{"formula": "scandium copper selenide ScCuSe2", "sg": "P3m1", "case": "(11-20)-oriented surface, 15.5 Å thick film", "xc": "HSE06", "calculated smallest direct gap [eV]": 1.962}
{"formula": "magnesium hafnium platinum antimonide MgHfPt2Sb2", "sg": "I-42d", "case": "(110)-oriented surface, 6.7 Å thick film", "xc": "HISS", "calculated smallest direct gap [eV]": 0.285}
{"formula": "Li3LaAs2", "sg": "P-3m1", "case": "(10-10) surface, 18.7 Å film", "xc": "HSE12s", "calculated smallest direct gap [eV]": 0.838}
{"formula": "potassium silver chloride K4AgCl5", "sg": "I4", "case": "(110)-oriented surface, 13.5 Å thick film", "xc": "sX-LDA", "calculated smallest direct gap [eV]": 4.598}
{"formula": "In5NP2Sb2", "sg": "R3m", "case": "(11-20)-oriented surface, 4.2 Å thick film", "xc": "r2SCAN", "calculated smallest direct gap [eV]": 1.768}
{"formula": "MgSi2O5", "sg": "Cmcm", "xc": "HSE06", "calculated smallest direct gap [eV]": 6.832}
{"formula": "In2AlN2As", "sg": "Imm2", "case": "(100) surface, 3.7 Å film", "xc": "HSE06", "calculated smallest direct gap [eV]": 2.765}
{"formula": "CsCl-type potassium fluoride", "case": "(110)-oriented surface, 13.5 Å thick film", "xc": "HSE06", "calculated smallest direct gap [eV]": 6.266, "expt.": "bulk KF (Fm-3m): band gap 11.0 eV"}
{"formula": "potassium indium selenide KInSe", "sg": "Cmcm", "case": "(001)-oriented surface, 13.0 Å thick film", "xc": "HSE06", "calculated smallest direct gap [eV]": 0.989}
{"formula": "ordered Sn0.5Ge0.5Se0.5Te0.5", "sg": "R3m", "case": "(010)-oriented surface, 8.3 Å thick film", "xc": "HSE06", "calculated smallest direct gap [eV]": 1.132}
{"formula": "yttrium gallium selenide YGaSe2", "sg": "R-3m", "xc": "HSE06", "calculated smallest direct gap [eV]": 2.025}
{"formula": "Zr2N2O", "sg": "C2/m", "case": "(010) surface, 8.5 Å film", "xc": "r2SCAN+D3(BJ)-ATM", "calculated smallest direct gap [eV]": 1.685}
{"formula": "Cd2OSe", "sg": "Cmc21", "case": "(100)-oriented surface, 3.7 Å thick film", "xc": "HSE06", "calculated smallest direct gap [eV]": 2.783}
{"formula": "cesium tetrafluoroarsenate(III)", "sg": "C2", "xc": "HSEsol+SOC", "calculated smallest direct gap [eV]": 6.241}
{"formula": "Fr2RbSb", "sg": "P63/mmc", "case": "(0001) surface, 6.0 Å film", "xc": "HSE06", "calculated smallest direct gap [eV]": 0.774}
{"formula": "cobaltite (cobalt sulfarsenide)", "case": "(010)-oriented surface, 5.5 Å thick film", "xc": "r2SCAN+rVV10", "calculated smallest direct gap [eV]": 0.374}
{"formula": "MgSbSe2Br", "case": "(110)-oriented film, around 11 Å in thickness, indices relative to the ordered structure's axes", "xc": "HISS+SOC", "calculated smallest direct gap [eV]": 2.652}
{"formula": "SnCaTeO6", "sg": "P312", "xc": "HSE06", "calculated smallest direct gap [eV]": 4.938}
{"formula": "Zn3BeS2Se2", "sg": "R3m", "case": "(11-20)-oriented surface, 9.5 Å thick film", "xc": "HSE03", "calculated smallest direct gap [eV]": 3.222}
{"formula": "uranium bismuth oxide UBi2O6", "sg": "P-3m1", "case": "(10-11)-oriented surface, 9.5 Å thick film", "xc": "r2SCAN", "calculated smallest direct gap [eV]": 1.646}
{"formula": "ordered HgSe0.5Te0.5", "sg": "Pmn21", "case": "(100)-oriented surface, 6.7 Å thick film", "xc": "HSE06", "calculated smallest direct gap [eV]": 1.384}
{"formula": "ordered Ga1.5Al0.5NP", "sg": "R3m", "case": "(11-20)-oriented surface, 8.8 Å thick film", "xc": "r2SCAN", "calculated smallest direct gap [eV]": 0.785}
{"formula": "ordered AlAs0.6Sb0.4", "sg": "Cm", "xc": "HSE06", "calculated smallest direct gap [eV]": 1.870}
{"formula": "zirconium tin sulfide ZrSnS4", "sg": "Pmn21", "case": "two-dimensional crystal, 1L", "xc": "LDA", "calculated smallest direct gap [eV]": 0.725}
{"formula": "SnPb3Se2Te2", "sg": "Cm", "case": "(010)-oriented surface, 6.6 Å thick film", "xc": "HISS", "calculated smallest direct gap [eV]": 1.002}
{"formula": "magnesium hafnium nitride MgHfN2", "sg": "R-3m", "case": "(10-10)-oriented surface, 5.5 Å thick film", "xc": "HSE06", "calculated smallest direct gap [eV]": 0.643}
{"formula": "Y2CI2", "sg": "P-3m1", "case": "two-dimensional crystal, 2 monolayers", "xc": "HSE06+D3", "calculated smallest direct gap [eV]": 1.612, "hole mass (harmonic mean over directions) [m_e]": 0.346}
{"formula": "dicopper tin trisulfide", "case": "(010)-oriented film, around 11 Å in thickness, indices relative to the ordered structure's axes", "xc": "MS0", "calculated smallest direct gap [eV]": 0.183}
{"formula": "rubidium potassium beryllium arsenide Rb2K2BeAs2", "sg": "R-3m", "xc": "mBEEF", "calculated smallest direct gap [eV]": 1.427}
{"formula": "copper antimony disulfide", "sg": "C2/c", "case": "(110)-oriented surface, 14.7 Å thick film", "xc": "sX-LDA", "calculated smallest direct gap [eV]": 0.869, "expt.": "bulk CuSbS2 (Pnma): smallest direct gap 1.6 eV (300 K, optical absorption)"}
{"formula": "barium calcium zinc arsenide BaCaZnAs2", "sg": "Cmc21", "xc": "HSE06", "calculated smallest direct gap [eV]": 1.313}
{"formula": "rubidium copper oxide RbCuO2", "sg": "Cmcm", "case": "(100)-oriented surface, 4.9 Å thick film", "xc": "HSE06", "calculated smallest direct gap [eV]": 3.474}